Calculated properties

crystal & symmetry & case & method & remark & result \\
\hline
BaSr2Zn & P4mm & - & r2SCAN+SOC & - & D(E) averaged from about 0.4 eV below to about 0.4 eV above E_F 0.998 states/eV per atom \\
WCr2 & Fd-3m & - & DFT-HSE06 & - & D(E) averaged from about 0.4 eV below to about 0.4 eV above E_F 0.795 states/eV per atom \\
Sc9Ga3O2 & P-3m1 & neutral Sc vacancy (14-fold site), 28-atom cell & DFT-PBEsol & - & D(E) averaged from about 0.4 eV below to about 0.4 eV above E_F 0.834 states/eV per atom \\
SrPd2Ga3 & P6/mmm & - & DFT-PBEsol & - & D(E) averaged from about 0.4 eV below to about 0.4 eV above E_F 0.512 states/eV per atom; Voigt–Reuss–Hill shear modulus 40.99 GPa; modulus of elasticity (Hill average) 107.5 GPa; elastic tensor component C11 135.6 GPa; elastic tensor component C12 54.04 GPa; elastic tensor component C13 78.75 GPa \\
La3Al4Si6 & P-3m1 & neutral vacancy on the Al sublattice (site 1 of 2), 52 atoms per supercell & r2SCAN+SOC & - & D(E) averaged from about 0.4 eV below to about 0.4 eV above E_F 0.278 states/eV per atom \\
Pd5Al6 & C2/m & Zn substitutional on Al (12-fold site), 1-in-30 replacement & DFT-r2SCAN & - & D(E) averaged from about 0.4 eV below to about 0.4 eV above E_F 0.308 states/eV per atom \\
Fe3S8 & R-3 & neutral vacancy on the S sublattice (3-fold site), 33 atoms per supercell & DFT-r2SCAN & - & D(E) averaged from about 0.4 eV below to about 0.4 eV above E_F 0.286 states/eV per atom; spin polarisation in the vicinity of the Fermi level -39.77 %; total spin magnetic moment of the cell 5.893 μ_B; max. atomic spin moment m_s 0.800 μ_B \\
Ti5VIr6 & Immm & - & DFT-PBEsol & - & D(E) averaged from about 0.4 eV below to about 0.4 eV above E_F 0.668 states/eV per atom \\
TaW2SnS8 & Cm & - & optB86b-vdW & - & D(E) averaged from about 0.4 eV below to about 0.4 eV above E_F 0.302 states/eV per atom \\
IrCu2Al9 & P4/mmm & neutral vacancy on the Cu sublattice, 48 atoms per supercell & DFT-r2SCAN & - & D(E) averaged from about 0.4 eV below to about 0.4 eV above E_F 0.319 states/eV per atom \\
MgHfRhGa & F-43m & - & DFT-r2SCAN & - & D(E) averaged from about 0.4 eV below to about 0.4 eV above E_F 0.421 states/eV per atom \\
Ge10Si5C & P1 & neutral vacancy on the Ge sublattice (site 4 of 10), 32 atoms per supercell & HISS & doubtful: the average over energy may be far from the value at the Fermi level itself, and can even change the other way & D(E) averaged from about 0.4 eV below to about 0.4 eV above E_F 0.070 states/eV per atom \\